DFT results

| Compound | Case | Theory | Remark | Binding energy Eb of the iodine 3d5/2 level with respect to the vacuum level of the surface without adsorbates (calibrated to one measured line) [eV] |
|---|---|---|---|---|
| bare, unpassivated (0001) surface of the α polymorph of Al2O3 | I atom (in I3Ti; bonded to Ti, and to Al of the surface; one of 3 alike) of reacted TiI4 (split into I3Ti (on Al and O) and I (on Al)), coverage 0.73 per nm² | r2SCAN ΔSCF on r2SCAN+rVV10 geometries | its lab check passed, but had no case like this; other products may be lower; less sure, as electrons probably drifted into a level that the hole pulls down | 625.34 |